Calculated properties

K2NaP (P63mc) by LDA => mean atomic volume 29.1 Å³ per atom
calcium zinc oxide Ca₃ZnO₄ (Pmn2₁, #31), neutral O vacancy (V_O) (site 2 of 3), 32-atom supercell, elemental reference states by r2SCAN-L (remark: doubtful: it includes the strain energy of another functional's geometry) => formation enthalpy 5.28 eV
La-Au-Al compound La₃AuAl₃ (C2/m, #12), neutral Au on the Al site (Au_Al) (next to 2 Al), 42-atom supercell, elemental reference states by HSE06 (remark: doubtful: it includes the strain energy of another functional's geometry) => formation enthalpy -0.46 eV
Pt-Cu compound PtCu₂, film with its surfaces parallel to the (001) planes, ~11 Å thick, outermost Cu replaced by Ag by HSEsol => theoretical E_gap 0.00 eV
titanium hafnium niobium carbide TiHf₄NbC₆ (P3m1, #156), N replacing C (N_C) (site 1 of 6), site fraction 1/24 by MACE-MPA-0 (machine-learned potential) => substitution energy -2.00 eV
diyttrium carbide electride by r2SCAN+SOC (remark: doubtful: it includes the strain energy of another functional's geometry) => E_form -0.47 eV per atom
V-Ir-Au compound V₆IrAu (Pm3̄, #200) by r²SCAN => density of states N(E) averaged over approximately EF ± 0.4 eV 1.014 states/eV per atom, arithmetic mean of the Voigt and Reuss shear moduli 107.4 GPa, E_Hill 278.9 GPa, C11 426.8 GPa, C12 132.3 GPa, C44 86.78 GPa
Ti2InAl (P4/mmm) by PBEsol => bulk modulus B 115 GPa
yttrium scandium germanide Y₂ScGe₂ (P4/mbm, #127), (100) surface plane, 7.3 Å thin film by r2SCAN+SOC (remark: doubtful: it includes the strain energy of another functional's geometry) => surface energy σ 1.58 J/m2
PdSe₂ (palladium diselenide) (Pa3̄, #205), (001) surface plane, 6.2 Å thin film by LDA (remark: doubtful) => density of states N(E) averaged over approximately EF ± 0.2 eV 0.325 states/eV per atom
Cu₂HgSiSSe₃ (Cm, #8), (010) surface plane, 8.0 Å thin film by LDA => VBM depth below vacuum 5.63 eV
hafnium zirconium vanadium nitride HfZr₃VN₅ (I4mm, #107), (110) surface plane, 9.0 Å thin film by HSE12s (remark: not the ground state) => theoretical E_gap 0.00 eV
V-Ir-Al compound VIrAl₂ (Fm3̄m, #225), (110) surface plane, 8.5 Å thin film by PBEsol => net spin moment 0.61 μ_B/atom
La2Pt2Pd4B (I4/mmm), neutral La interstitial, 36-atom cell by PBEsol => density of states N(E) averaged over approximately EF ± 0.4 eV 0.382 states/eV per atom
Sr2Ir3CuGe4 (C222), Si substituting for Ge (site 1 of 3), 1 in 12 by BEEF-vdW => substitution energy -0.45 eV
BaAg2In2 (Cmme), Cs substituting for Ba, 1 in 6 by HSE06 => substitution energy 1.86 eV